hexagonal MoNi7 (space group P-6m2, No. 187) by r²SCAN -> first-neighbor distance r(Ni–Ni) 2.46 Å, shortest Mo–Ni distance 2.50 Å
monoclinic CaAl2I8 (space group C2/m, No. 12) by r²SCAN+rVV10 -> shortest Al–I distance 2.50 Å, shortest Ca–I distance 3.11 Å
Ba3Ca2Mg3 (space group Immm) by r²SCAN -> shortest Ca–Mg distance 3.46 Å, shortest Ba–Mg distance 3.75 Å
orthorhombic bismuth telluride (space group Pnma, No. 62) by r²SCAN+rVV10 -> shortest Bi–Te distance 2.92 Å
C13H18N4O2S (space group P-1) by r²SCAN+rVV10 -> shortest C–S distance 1.70 Å
rhombohedral ordered Ba0.5Sr0.5Br2 (space group R-3m, No. 166) by r²SCAN+rVV10 -> shortest Sr–Br distance 3.16 Å, shortest Ba–Br distance 3.28 Å
tetragonal NaAgCu2F8 (space group I-4, No. 82) by r²SCAN+U -> shortest Cu–F distance 1.75 Å, shortest Ag–F distance 2.11 Å, shortest Na–F distance 2.29 Å
rhombohedral BaPd12Si6 (space group R-3m, No. 166) by r²SCAN -> shortest Pd–Si distance 2.39 Å, shortest Ba–Pd distance 3.55 Å
tetragonal Ac4NiGa3O12 (space group I4/mmm, No. 139) by r²SCAN+U -> shortest Ni–O distance 1.89 Å, shortest Ga–O distance 1.95 Å, shortest Ac–O distance 2.78 Å
monoclinic Ni11In5 (space group P2/m, No. 10) by r²SCAN -> shortest Ni–In distance 2.54 Å, first-neighbor distance r(Ni–Ni) 2.56 Å
tetragonal V5Mo3 (space group P4/mmm, No. 123) by r²SCAN -> shortest V–Mo distance 2.62 Å
monoclinic MnGaTeO6 (space group C2/c, No. 15) by r²SCAN+U -> shortest Te–O distance 1.90 Å, shortest Ga–O distance 1.91 Å, shortest Mn–O distance 1.97 Å
tetragonal Bi2Cu2InO4S2 (space group I4/mmm, No. 139) by r²SCAN+rVV10 -> shortest Bi–O distance 2.21 Å, shortest In–O distance 2.30 Å, shortest Cu–S distance 2.33 Å
trigonal La2Zn6In (space group P-3m1, No. 164) by r²SCAN -> first-neighbor distance r(Zn–Zn) 2.58 Å, shortest Zn–In distance 2.83 Å, shortest La–Zn distance 3.20 Å
orthorhombic Ti4MoCo (space group Cmmm, No. 65) by r²SCAN -> shortest Ti–Mo distance 2.63 Å, shortest Ti–Co distance 2.64 Å
orthorhombic TaPd8Al2 (space group Immm, No. 71) by r²SCAN -> shortest Pd–Al distance 2.53 Å, shortest Ta–Pd distance 2.68 Å